First-principles data

When a Cl atom (bonded to 3 Ta of the surface) of reacted SiMe3Cl (split into C2H6Si (on Ta), CH3 (on Ta) and Cl (on Ta)) on bare θ-TaN(0001), ending in Ta (coverage 1.12 per nm²) is calculated with r2SCAN+rVV10 (remark: the surface is metastable, as it has a lower form; other products may be lower), the d_min(Cl_ads–Ta_surf) is 2.49 angstrom, the longest Cl–Ta bond length to the surface is 2.65 angstrom and the vertical distance above the highest heavy atom of the adsorbate-free surface is 1.9 angstrom.